First-principles data

r²SCAN gives the (103) surface of Rh2InGa (space group P4/mmm) a work function of 4.6 eV. r²SCAN predicts that the (0001) facet of Hf6In3N4 (space group P-6m2) has a work function of 4.0 eV. r²SCAN gives the (01-15) facet of N4SrZr3 (space group R-3m) a work function of 2.9 eV. r2SCAN+rVV10 gives the (1 2 0) facet of OSiYb3 (space group Pnma) a work function of 2.9 eV.